PET-OMAD-S (machine-learned potential) gives the (11-20) facet of SnGe4S4Te (R3m, #160) (7.8 Å slab) a surface energy of 0.25 J/m2. DFT-LDA gives the (10-10) surface of ScTiIr (P-62m) (3.8 Å film) (remark: doubtful: it includes the strain energy of another functional's geometry) a surface energy of 2.38 J/m2. DFT-LDA gives the (110) surface of Ir3Se2Te4 (C2/m) (11.6 Å film) (remark: doubtful: it includes the strain energy of another functional's geometry) a surface energy of 1.48 J/m2. r²SCAN predicts that the (11-20) facet of GaAl4N2As3 (R3m, #160) (3.7 Å slab) (remark: doubtful: the cells may differ in a second way, such as a distortion that only some of them made, so their differences needn't come from the stated change) has a surface energy of 0.17 J/m2.